Crystal; Space group; Case; Method; Remark; Result
α-KB₃H₈; -; zinc atom occupying a boron lattice site (4-fold site), 16.7% Zn; GGA-PBEsol; -; "a 4.811 Å; b lattice parameter 7.805 Å; lattice parameter c 6.557 Å; average distance from the dopant site to its 2 nearest neighbors 1.623 Å; relative change in volume per atom 8.065 %"
monoclinic Na4 Nb3 Se6 Ta1 Te2; Cm; -; GGA-PBEsol; -; volume per atom 21.0 Å3/atom
monoclinic Fe1 Mn1 Si2; P21; -; GGA-PBEsol; -; "density of states N(E) averaged over approximately EF ± 0.2 eV 0.756 states/eV per atom; spin polarization near the Fermi level -33.08 %; largest single-site spin moment (m_max) 0.657 μ_B"
rhombohedral C4 Cr1 Nb2 Zr1; R3m; -; GGA-PBEsol; -; bulk modulus B 281 GPa
tetragonal Au1 Ba2 In1 O4; P4/mmm; Al_In, site fraction 1/4; vdW-DF-C09; doubtful: it includes the strain energy of another functional's geometry; energy of substitution -4.13 eV
Mg3WRh4; I4/mmm; (100) surface, 6.5 Å film; WC; -; density of states N(E) averaged over approximately EF ± 0.2 eV 0.583 states/eV per atom
PbFCl-type BaFI; -; -; BLYP; doubtful: it includes the strain energy of another functional's geometry; E_form -2.97 eV per atom
tetragonal Hf2 Ru1 Zn1; P4/mmm; -; HSE; -; density of states N(E) averaged over approximately EF ± 0.2 eV 0.176 states/eV per atom
cubic Po1 Zn1; F-43m; Ag_Zn, site fraction 1/16; r²SCAN; -; "a 6.333 Å; average distance from the dopant site to its 4 nearest neighbors 2.817 Å; relative change in volume per atom 0.360 %"
monoclinic Ag5 Bi1 Te6; C2/m; -; GGA-PBEsol; -; "density of states N(E) averaged over approximately EF ± 0.4 eV 0.516 states/eV per atom; Voigt–Reuss–Hill shear modulus 21.86 GPa; aggregate Young's modulus Y (VRH) 59.31 GPa; isotropic Poisson ratio (VRH) 0.357; vL (polycrystal) 3.420 km/s; transverse wave speed cT in a polycrystalline solid 1.614 km/s"
Mo; -; Zr_Mo, site fraction 1/32; GGA-PBEsol; doubtful; energy of substitution -0.25 eV
monoclinic Bi1 Ga1 Se3(010) slab; P21/m; film thickness 15.6 Å; LDA; doubtful: the cells may differ in a second way, such as a distortion that only some of them made, so their differences needn't come from the stated change; ionisation energy 5.35 eV